DFT results

formula; symmetry; system; method; remark; result; measured
Ni₂P (nickel phosphide); P6̄2m, no. 189; (101̄0) surface plane, t_film = 20.1 Å; LDA; -; calculated bandgap energy 0.00 eV; bulk Ni2P (P-62m): band gap = 0 eV (metallic, no gap)
In2GaAlSb4; Cm; (010) surface, 9.1 Å film; r²SCAN+D3(BJ); doubtful: it includes the strain energy of another functional's geometry; specific surface energy 0.60 J/m²; -
Co-Al compound CoAl₃; P4/mmm, no. 123; (1 1 0) surface plane, t_film = 5.8 Å; PBEsol; -; E_vac − E_F 4.45 eV; -
WMo₃S₈ (tungsten molybdenum sulfide); Pmm2, no. 25; N_S center (site 1 of 4), substitution level 1/16; PBE+D3(BJ); -; calculated E_LUMO − E_HOMO 0.000 eV; -
wurtzite AlSb; P63mc; (10-10) surface, 3.8 Å film; PBE0@PBE; -; VBM depth below vacuum 5.95 eV; AlSb (phase not stated): ionisation energy = 5.22 eV (photothreshold)
KNaH2SeS; Pm; -; PBE; -; atomic volume 23.9 Å³ per atom; -
AuSn2Sb2; Aea2; (100) surface, 13.1 Å film; PBE; -; near-Fermi-level density of states (DOS, window half-width ≈ 0.2 eV) 0.359 states/eV per atom; -
Ga-Al compound GaAl₆; R3̄m, no. 166; Pb_Al center (site 2 of 3), substitution level 1/24; PBEsol; -; "cell length a 2.900 Å; lattice constant c 48.86 Å; mean dopant-site bond length (CN = 12) 2.959 Å; ΔV/V (per-atom volumes) 3.774 %"; -
NaMgBO₃; C2/c, no. 15; Ge_B center, substitution level 1/6; PBE+D3; doubtful: it includes the strain energy of another functional's geometry; energy of substitution 4.48 eV; -
MgZn₅O₆ (magnesium zinc oxide); P3m1, no. 156; Cl_O center (site 2 of 6), substitution level 1/18; SCAN; doubtful: it includes the strain energy of another functional's geometry; energy of substitution 2.81 eV; -
MgCd3O4; Amm2; -; r2SCAN; -; calculated bandgap energy 0.72 eV; -
Hf₃ZrO₈ (hafnium zirconium oxide); I4̄2m, no. 121; Liᵢ⁰ center, simulation box of 24 atoms; PBEsol; -; maximum host-atom displacement Δr_max 0.228 Å; -